Calculated properties

| Crystal | Space group | System | Theory | Remark | Result |
|---|---|---|---|---|---|
| diamond cubic Si | Fd-3m | Ge on Si's site next to Se on Si's site, charge +1, spin 1/2, about C3v symmetry, nucleus: Si with 4 Si at 2.35 to 2.36 Å, 3.67 Å from the atom with the most spin, mean of 3 alike | HSE06 | probably depends on the cell's size | net spin on the atom (in its Voronoi cell) 0.011 electrons; net s spin on the atom (in its PAW sphere) 0.001 electrons; net p spin on the atom (in its PAW sphere) 0.001 electrons; net d spin on the atom (in its PAW sphere) 0.001 electrons |
| 4H-silicon carbide | P63mc | substitutional vanadium impurity at the Si site neighboring a C monovacancy, 4H polytype, charge +1, spin 1, on the hexagonal site of C and the hexagonal site of Si, about C3v symmetry, nucleus: Si with 4 C at 1.88 to 1.89 Å, 3.28 Å from the atom with the most spin, mean of 3 alike | PBEsol on HSE06 geometries | - | net spin on the atom (in its Voronoi cell) 0.005 electrons |